Computed values

wurtzite LiCl by G0W0@r2SCAN → calculated G₀W₀ gap 9.42 eV [measured: LiCl (NaCl structure, Fm-3m): band gap 9.4 eV]